First-principles data

## isolated slab with 6 metal-atom layers built from bulk ferroelectric Pca21 ZrO2 in the (001) orientation, polar axis c, with 1 × (O²⁻ added on the positive face and O²⁻ taken off on the negative face) per 27 Å² cell, faces named by its polarization as cut
r2SCAN on r2SCAN+rVV10 geometries results
remark: not checked against measurements
relative energy of the parent bulk polymorph, referenced to bulk monoclinic P21/c: 50.0 meV per cation

## isolated slab with 5 metal-atom layers built from bulk ferroelectric Pca21 HfO2 in the (111) orientation, polar c axis, 1×2 supercell, 1 OH⁻ adsorbed on the positive surface and as many H⁺ on the negative surface per 90 Å² cell
PBEsol on r2SCAN+rVV10 geometries results
remark: not checked against measurements
relative energy of the parent bulk polymorph, referenced to bulk monoclinic P21/c: 60.0 meV per cation

## isolated slab with 8 metal-atom layers built from bulk ferroelectric Pca21 Hf0.5Zr0.5O2 in the (101) orientation, polar axis along c, alternating Hf/Zr layers, 3 F⁻ added to the positive face and 3 F substituted for O on the negative face per 1×2 cell (74 Å²)
r2SCAN+rVV10 results
remark: not checked against measurements
relative energy of the parent bulk polymorph, referenced to bulk monoclinic P21/c: 38.7 meV per cation
vacuum level step across the film (positive-polarization side minus negative-polarization side): 0.31 eV
ionisation energy minus that of the adsorbate-free film (taken from the bulk valence band edge, mean of both sides): 0.78 eV